Calculated properties

Formula; Space group; Method; Remark; Result
Zr₂At₃Cl₃; Amm2, no. 38; r²SCAN+rVV10; -; formation energy from the elements -1.45 eV atom⁻¹
Ca₁₀InNb₅O₂₄; P1, no. 1; r2SCAN; -; "mean atoms-in-molecules (AIM) charge on Ca 1.60 e; mean atoms-in-molecules (AIM) charge on In 1.96 e; mean atoms-in-molecules (AIM) charge on Nb 2.83 e; mean atoms-in-molecules (AIM) charge on O -1.34 e"
Ag3IrCl2F6; C2/m; r2SCAN; -; "Ag 4d orbital occupancy per atom 9.8; normalized first moment of the occupied Ag 4d projected density of states about EF -2.10 eV; Ir 5d orbital occupancy per atom 6.3; normalized first moment of the occupied Ir 5d projected density of states about EF -4.23 eV; Cl 3p orbital occupancy per atom 5.5; normalized first moment of the occupied Cl 3p projected density of states about EF -3.09 eV"
Na6VI8; Fm-3m; r²SCAN+U+rVV10; -; "average Bader volume per Na atom 10.0 Å³; average Bader volume per V atom 14.0 Å³; average Bader volume per I atom 53.1 Å³"
Sc4AuZnGa2; R-3m; r2SCAN; -; DOS at the Fermi level 0.59 per eV per atom
Mg₃PoO₆; R-3, no. 148; r2SCAN; -; "ab-plane hole mass 4.8 m_e; hole effective mass along c 4.8 m_e"
Tl₃PaPu₂Te₆; C2/m, no. 12; r²SCAN+rVV10; -; normalized first moment of the occupied Te 5p projected density of states about EF -2.97 eV
VMoPd4; P4/mmm; r2SCAN; -; "average Bader volume per V atom 10.3 Å³; average Bader volume per Mo atom 13.7 Å³; average Bader volume per Pd atom 16.1 Å³"
Tb₂Pd₂In; P4/mbm, no. 127; r2SCAN; -; "distance between nearest palladium atoms 2.78 Å; closest Tb–Pd contact distance 2.84 Å; closest Pd–In contact distance 3.03 Å"
MnRh₅; Amm2, no. 38; r2SCAN; -; "Mn 3d orbital occupancy per atom 5.5; normalized first moment of the occupied Mn 3d projected density of states about EF -2.98 eV; Rh 4d orbital occupancy per atom 8.2; normalized first moment of the occupied Rh 4d projected density of states about EF -3.08 eV"
InIrSe₃; C2/m, no. 12; r2SCAN; -; "In 5s orbital occupancy per atom 1.1; occupied In 5s band center relative to the valence band maximum -6.08 eV; In 5p orbital occupancy per atom 1.6; Ir 5d orbital occupancy per atom 7.7; occupied Ir 5d band center relative to the valence band maximum -2.84 eV; Se 4p orbital occupancy per atom 4.4"
LiGdRhSb; F-43m, no. 216; r2SCAN; -; "average Bader volume per Li atom 3.5 Å³; average Bader volume per Gd atom 17.8 Å³; average Bader volume per Rh atom 23.1 Å³; average Bader volume per Sb atom 29.3 Å³"
V₂Mo₃Cr₄; P-3m1, no. 164; r2SCAN; -; "V 3d orbital occupancy per atom 3.8; normalized first moment of the occupied V 3d projected density of states about EF -1.69 eV; Mo 4d orbital occupancy per atom 5.3; normalized first moment of the occupied Mo 4d projected density of states about EF -2.61 eV; Cr 3d orbital occupancy per atom 5.1; normalized first moment of the occupied Cr 3d projected density of states about EF -1.89 eV"
CaRu₂Ge₂; Fddd, no. 70; r2SCAN; -; "wavelength of the dip in reflectivity 660 nm; reflectance at the dip 41 %"
RbCdNiCl₆; C2, no. 5; r²SCAN+U+rVV10 shifted to the HSE06 gap; -; "static index of refraction (electronic only) 1.96; ε∞ 3.86; refractive index at 589 nm 1.73; static electronic birefringence 0.410; birefringence at 589 nm 0.431; threshold energy for direct absorption of 1 per micrometer 1.57 eV"
Pb₂ReO₅; P2/c, no. 13; r2SCAN; -; magnitude of the spin contribution to the rhenium magnetic moment in the presence of SOC 0.31 Bohr magnetons
Ti3RuTe6; R-3; HSE06; -; calculated band gap 0.00 eV
WMo11; Immm; r2SCAN; -; "unscreened Drude plasma frequency ħω_p 7.81 eV; lowest bare plasma energy over all polarisations 7.68 eV; lowest plasmon energy 11.11 eV; solar energy absorption of an opaque layer 34 %; daylight transmittance of a 10 nm film 13 %; energy width ΔE of the hyperbolic window 0.00 eV"
C6H19N7O4; P-1; r²SCAN+rVV10; -; "N 2p orbital occupancy per atom 4.0; occupied N 2p band center relative to the valence band maximum -4.62 eV"
Pd₃Cu₂Au₈; P2/m, no. 10; r2SCAN; -; DOS at the Fermi level 0.31 per eV per atom
La₃AgO₆; P2/m, no. 10; r2SCAN; -; "electron effective mass along the b axis 0.82 m_e; electron effective mass at 6° from the a axis 2.1 m_e; conduction-band effective mass at 6° from the normal to the (001) plane 16 m_e"
YBiSe₃; P2₁/m, no. 11; r²SCAN+rVV10 shifted to the HSE06 gap; -; "principal refractive index at 589 nm (27° from a) 3.38; RI at 589 nm (along b) 3.70; n (λ = 589 nm, E at 38° to c) 3.81"
Ce2MgNi2; P4/mbm; r2SCAN; -; "logarithmic derivative of the magnetic moment with respect to volume 3.94; bulk modulus B 69.1 GPa"
C5H4Cl2N2O; Pna21; r²SCAN+rVV10 shifted to the HSE06 gap; -; "index of refraction along a at a wavelength of 589 nm 1.87; RI at 589 nm (along b) 1.61; index of refraction along c at a wavelength of 589 nm 1.88"
Rb2TlTeS; P21/m; r²SCAN+rVV10; -; "wavelength of the dip in reflectivity 630 nm; reflectance at the dip 15 %"
RhPt₃Sn₂; Pmc2₁, no. 26; r2SCAN; -; "ε″ (interband, 3 eV) 12; ε″ (interband, 5 eV) 8.6"
Ta₄W₂Ga₃C₃; C2/c, no. 15; r2SCAN; -; "tantalum 5d density of states at the Fermi energy per eV per tantalum atom 0.48; tungsten 5d density of states at the Fermi energy per eV per tungsten atom 0.74; gallium 4s density of states at the Fermi energy per eV per gallium atom 0.044; gallium 4p density of states at the Fermi energy per eV per gallium atom 0.13; carbon 2p density of states at the Fermi energy per eV per carbon atom 0.088"
Pd₃Ga; I4/mcm, no. 140; r2SCAN; -; "volume-normalised absorption cross-section of a small spherical particle in water over 400–700 nm 17 μm²/μm³; volume-normalised absorption cross-section of a small spherical particle in water over 700–1350 nm 4.7 μm²/μm³"
LaMo₂SbO₉; C2/c, no. 15; r2SCAN; -; "mean atoms-in-molecules (AIM) charge on La 2.34 e; mean atoms-in-molecules (AIM) charge on Mo 2.74 e; mean atoms-in-molecules (AIM) charge on Sb 2.01 e; mean atoms-in-molecules (AIM) charge on O -1.09 e"
Sr₂Ag₃Zn₄Sn; P-4m2, no. 115; r2SCAN; metallic, and in good metals electrons carry most of the heat; "bulk modulus divided by modulus of rigidity 3.91; compressional wave velocity 3.42 km s⁻¹; shear sound velocity 1.49 km s⁻¹; average acoustic velocity 1.69 km s⁻¹; Debye temperature 179 K; κph,min 0.45 W/(m·K)"
Tl₅BiF₈; R-3m, no. 166; r²SCAN + spin-orbit coupling; -; r2SCAN gap with SOC 3.29 eV
Nb₃VC₂As₂; P3m1, no. 156; r2SCAN; -; DOS at the Fermi level 0.40 per eV per atom